ωB97M(2)//PBE0-D3(BJ) run on gas-phase reaction TiCpI3 → TiCpI2 + I finished: bond dissociation enthalpy (BDE) at 298 K = 237.2 kJ mol⁻¹
PBE0-D3(BJ) run on gas-phase reaction Ru(CO)4(PMe3) → Ru(CO)4 + PMe3 (remark: this method missed its lab check) finished: bond dissociation enthalpy (BDE) at 298 K = 199.5 kJ mol⁻¹, entropy change of the reaction at 298 K and 1 bar = 184 J/(mol K)
CCSD(T)//PBE0-D3(BJ) run on gas-phase reaction Sr(allyl)2 → Sr(allyl) + allyl (remark: not checked against measurements; the program warned about an electronic state) finished: bond dissociation enthalpy (BDE) at 298 K = 236.2 kJ mol⁻¹
ωB97M-V//PBE0-D3(BJ) run on gas-phase reaction Al(hmds)3 → Al(hmds)2 + hmds, hmds: bis(trimethylsilyl)amido (remark: not checked against measurements) finished: bond dissociation enthalpy (BDE) at 298 K = 492.5 kJ mol⁻¹, reaction free energy at 298 K and 1 bar = 407 kJ mol⁻¹, reaction free energy at 500 K and 1 bar = 349 kJ mol⁻¹, reaction free energy at 700 K and 1 bar = 292 kJ mol⁻¹